Computed values

WC gives LaY$_{4}$Ta$_{2}$O$_{12}$ in #8 (remark: doubtful: it includes the strain energy of another functional's geometry) an energy relative to the composition-weighted average of La$_{5}$Ta$_{2}$O$_{12}$ and Y$_{5}$Ta$_{2}$O$_{12}$ in their C2/m forms of 16.03 meV atom⁻¹.